According to HSE06, CoCuF6 (No. 2) has a largest sphere-integrated Co moment magnitude of 3.18 Bohr magnetons and a largest sphere-integrated Cu moment magnitude of 1.29 Bohr magnetons. According to r2SCAN shifted to the HSE06 gap, IrF3 (No. 227) has a zero-frequency electronic refractive index of 1.74, an electronic contribution to the dielectric constant of 3.01, an optical constant n at 589 nm of 1.79, a ν_d of 17, an energy at which direct absorption first reaches 1 per micrometre of 3.59 eV and a calculated onset energy in excess of the band gap E_g of 0.10 eV. According to HSE06, Zn2TlNaF6 (No. 123) has a calculated smallest direct band-gap energy E_g,dir of 5.56 eV, a calculated band gap in the presence of spin-orbit coupling of 5.15 eV and a calculated smallest direct gap including spin–orbit coupling (SOC) of 5.33 eV. According to r2SCAN, Ti3NiAl2C (Fd-3m) has a stiffness coefficient c11 of 308 GPa, a stiffness coefficient c12 of 99.1 GPa and a stiffness coefficient c44 of 123 GPa. At the r2SCAN level, CuPb3Ge5O14 (No. 15) shows an effective density of states in the valence band at 300 K of 3.4e+20 per cm³, an energy offset ΔE to the next same-spin valence band of 0.00 eV and a ΔE to VB top of opposite spin of 0.19 eV. At the r2SCAN+rVV10 level, AgLi3Br4 (No. 31) shows a volume per atom of 26 Å^3/atom. According to r2SCAN, La2Ni3PtAs4 (P-4m2) has an average partial charge on lanthanum by Bader partitioning of 1.59 e, an average partial charge on nickel by Bader partitioning of -0.09 e, an average partial charge on platinum by Bader partitioning of -0.79 e and an average partial charge on arsenic by Bader partitioning of -0.53 e. At the r2SCAN level, Sn4PdRuCa2 (No. 38) shows a Ru 4d PDOS per atom integrated over occupied states of 7.7, a band center ε_4d − E_F of occupied Ru states of -1.86 eV, a Pd 4d PDOS per atom integrated over occupied states of 9.4, a band center ε_4d − E_F of occupied Pd states of -3.64 eV, a Sn 5s PDOS per atom integrated over occupied states of 1.5 and a band center ε_5s − E_F of occupied Sn states of -7.62 eV. At the r2SCAN level, Co2Zr3Ge4 (No. 12) shows an average partial charge on zirconium by Bader partitioning of 1.51 e, an average partial charge on cobalt by Bader partitioning of -0.43 e and an average partial charge on germanium by Bader partitioning of -0.92 e. At the r2SCAN+rVV10 level, Ag2Se (P4/nmm) shows a conduction-band effective mass of 0.21 m_0. Measurements on Ag2Se (P212121) find an electron mass of 0.1 m_e (in equilibrium with selenium). According to r2SCAN+U, CrDyO4 (No. 98) has an effective mass of electrons in the (001) plane of 7.0 m_0 and an electron effective mass along [001] of 2.2 m_0. At the r2SCAN level, La3Ni2Cu9 (Immm) shows an unscreened intraband plasma energy of 3.53 eV, a lowest principal unscreened plasma frequency of 2.64 eV, a lowest bulk plasmon energy of 12.08 eV, a plasmonic FOM (−Re ε/Im ε) at 633 nm of 0.33, a solar absorptivity of the opaque material of 38 % and a luminous transmittance of a 10 nm thick film of 28 %.